At the transition-state theory on rev-vdW-DF2//r2SCAN+rVV10 (no better than guessing on published processes) level, the initial uptake of bis(ethylcyclopentadienyl)ruthenium after the inhibitor aniline (100 Pa; a layer with a one-molecule gap in each cell wherever it stays) on bare WC(0001), ending in W versus methylated amorphous SiO2 (a model of SiOCH), with 2.8 Si-CH3 and 1.4 OH per nm² (gas-phase precursor at a pressure of 10 Pa) (remark: this method missed its lab check on sticking probabilities; first steps on ideal surfaces, not a film's selectivity; one patch of a glass that a learned potential made; the slab may have a lower form; this approach missed its lab check on selectivity; uptake on SiOCH is rough; uptake on WC(0001) may be too high) shows a log10 of the uptake rate on WC(0001) over that on SiOCH (250 °C) of 17.8 and a log10 of the uptake rate on WC(0001) over that on SiOCH (350 °C) of 15.0.